{"compound": "AuNaSe", "space_group": "No. 129", "method": "r²SCAN+rVV10", "ΔE_f [eV per atom]": -0.52}
{"compound": "AlPb2NbO6", "space_group": "Pmm2", "method": "SevenNet-0+D3(BJ) (machine-learned potential)", "ΔE_f [eV per atom]": -2.18}
{"compound": "CaAl2Si2-type Cd2BaAs2", "space_group": "No. 164", "method": "RPBE+D3", "remark": "doubtful: it includes the strain energy of another functional's geometry", "ΔE_f [eV per atom]": -0.62}
{"compound": "ZnNiTb4", "space_group": "No. 216", "method": "DFT-PBE", "ΔE_f [eV per atom]": -0.27}
{"compound": "V4NaO10", "space_group": "No. 12", "method": "PBE+U", "ΔE_f [eV per atom]": -2.33}
{"compound": "MgLiP", "space_group": "No. 129", "method": "BLYP", "ΔE_f [eV per atom]": -0.77}
{"compound": "MoTe2", "system": "sheet", "method": "revPBE+SOC", "ΔE_f [eV per atom]": -0.27}
{"compound": "NbTaO4", "space_group": "No. 47", "method": "MACE-MPA-0 (machine-learned potential)", "ΔE_f [eV per atom]": -2.68}
{"compound": "Al5PAs4", "space_group": "No. 119", "method": "AM05", "remark": "doubtful: it includes the strain energy of another functional's geometry", "ΔE_f [eV per atom]": -0.44}
{"compound": "Mo4Se3Te5", "space_group": "No. 156", "method": "rev-vdW-DF2", "ΔE_f [eV per atom]": -0.39}
{"compound": "CuAuNa4P2", "space_group": "No. 12", "method": "DFT-PBE", "ΔE_f [eV per atom]": -0.44}
{"compound": "Ga3YN4", "space_group": "No. 47", "method": "DFT-PBEsol", "ΔE_f [eV per atom]": -0.49}
{"compound": "SnBiPd2", "space_group": "No. 187", "method": "DFT-PBE", "ΔE_f [eV per atom]": -0.38}
{"compound": "EuRe6Fe6", "space_group": "Immm", "method": "PBE+U", "ΔE_f [eV per atom]": 0.16}
{"compound": "MoReSe4", "system": "2D slab", "method": "DFT-PBEsol", "ΔE_f [eV per atom]": -0.42}
{"compound": "InGaAsBi", "space_group": "No. 160", "method": "DFT-PBEsol", "ΔE_f [eV per atom]": -0.07}
{"compound": "Ti4C3N", "space_group": "R-3m", "method": "SevenNet-l3i5 (machine-learned potential)", "ΔE_f [eV per atom]": -1.15}
{"compound": "ZrN", "space_group": "P-6m2", "method": "DFT-PBEsol", "ΔE_f [eV per atom]": -1.57, "observed": "ZrN (fcc metal lattice, Fm-3m): formation enthalpy = -365.3 kJ/mol (298 K)"}
{"compound": "PdPtK4F12", "space_group": "No. 166", "method": "DFT-PBEsol", "remark": "doubtful: it includes the strain energy of another functional's geometry", "ΔE_f [eV per atom]": -2.12}
{"compound": "Ni2AsSb", "space_group": "No. 8", "method": "DFT (LDA)", "remark": "doubtful: it includes the strain energy of another functional's geometry", "ΔE_f [eV per atom]": -0.29}
{"compound": "GaFe2PrP", "space_group": "No. 107", "method": "DFT (LDA)", "remark": "doubtful", "ΔE_f [eV per atom]": -0.77}
{"compound": "Zr3HfSe8", "space_group": "No. 121", "method": "DFT-PBEsol", "ΔE_f [eV per atom]": -1.09}
{"compound": "NbTiS4", "space_group": "P-6m2", "method": "PBE+D3(BJ)", "ΔE_f [eV per atom]": -1.21}
{"compound": "BiAgCs2Cl6", "space_group": "No. 123", "method": "DFT-PBEsol", "ΔE_f [eV per atom]": -1.33}